## Al3InN4 (Amm2), Imm2 order
DFT-r2SCAN results
volumetric mass density: 4.495 g/cm^3
mean nearest-neighbour distance: 1.917 Å
lattice parameter a: 3.193 Å
unit cell dimension b: 6.420 Å
c-axis length: 9.077 Å

## Rb4AgCl5 (Immm)
DFT-PBE results
volumetric mass density: 3.078 g/cm^3
mean nearest-neighbour distance: 3.126 Å
lattice parameter a: 4.483 Å
unit cell dimension b: 6.592 Å
c-axis length: 22.89 Å
mean distance d_avg of the 6 nearest atoms from the Rb site: 3.300 Å

## Al₆P₅As (R3)
DFT-PBE results
volumetric mass density: 2.547 g/cm^3
mean nearest-neighbour distance: 2.389 Å
lattice parameter a: 6.775 Å
c-axis length: 19.27 Å
mean distance d_avg of the 4 nearest atoms from the Al site: 2.400 Å

## HfGe₃ (I4/mmm)
DFT-r2SCAN results
volumetric mass density: 8.947 g/cm^3
mean nearest-neighbour distance: 2.713 Å
lattice parameter a: 3.789 Å
c-axis length: 20.50 Å
mean distance d_avg of the 12 nearest atoms from the Ge site: 3.028 Å

## ZnIn2Se4 (I-4)
DFT-r2SCAN results
volumetric mass density: 5.277 g/cm^3
mean nearest-neighbour distance: 2.512 Å
lattice parameter a: 5.749 Å
c-axis length: 11.63 Å
closest interatomic contact involving indium: 2.607 Å
experimental value: density 5.44 g/cm³ (defect chalcopyrite), a = 5.711, c = 11.42 Å (defect chalcopyrite, 298 K)

## MgIn₂SiO₆ (P6̄m2)
PBE+D3(BJ) results
volumetric mass density: 5.455 g/cm^3
mean nearest-neighbour distance: 1.911 Å
lattice parameter a: 3.387 Å
c-axis length: 11.58 Å
mean distance d_avg of the 3 nearest atoms from the Mg site: 1.955 Å

## ZrNbN₂ (I4₁/amd)
DFT (LDA) results
volumetric mass density: 8.040 g/cm^3
mean nearest-neighbour distance: 2.207 Å
lattice parameter a: 4.445 Å
c-axis length: 8.868 Å
closest interatomic contact involving niobium: 2.201 Å

## CdBe₃Se₂Te₂ (Pm)
DFT-PBEsol results
volumetric mass density: 5.167 g/cm^3
mean nearest-neighbour distance: 2.325 Å
lattice parameter a: 6.899 Å
unit cell dimension b: 3.950 Å
c-axis length: 6.933 Å
β (conventional cell): 110.0 degrees

## Mo₃SnSe₈ (P6̄m2)
r2SCAN+rVV10 results
volumetric mass density: 6.546 g/cm^3
mean nearest-neighbour distance: 2.583 Å
lattice parameter a: 3.415 Å
c-axis length: 26.08 Å
mean distance d_avg of the 3 nearest atoms from the Se site: 2.583 Å

## ilmenite-type zinc metasilicate
DFT-r2SCAN results
volumetric mass density: 5.242 g/cm^3
mean nearest-neighbour distance: 1.811 Å
lattice parameter a: 4.748 Å
c-axis length: 13.77 Å
closest interatomic contact involving zinc: 1.973 Å
experimental value: density 5.253 g/cm³ (ilmenite, X-ray density, powder X-ray diffraction), a = 4.746, c = 13.757 Å (ilmenite)

## TaWMo2S8 (P3m1)
rev-vdW-DF2 results
volumetric mass density: 6.171 g/cm^3
mean nearest-neighbour distance: 2.428 Å
lattice parameter a: 3.207 Å
c-axis length: 24.56 Å
mean distance d_avg of the 3 nearest atoms from the S site: 2.428 Å

## zinc-blende gallium bismuthide, under uniaxial strain of +0.5% in the [110] direction
DFT-PBEsol results
volumetric mass density: 7.296 g/cm^3
mean nearest-neighbour distance: 2.740 Å
shortest center-to-vertex distance in the Bi coordination polyhedron: 2.740 Å
largest Bi–ligand distance in the first coordination shell: 2.743 Å
average transverse strain: -0.147 %